DFT results

Q: What does SevenNet-0 (machine-learned potential) give for Cd4HgZnS6 [No. 8] (pressurized to 3 GPa)?
A: The volume per atom is 24.1 Å³ per atom.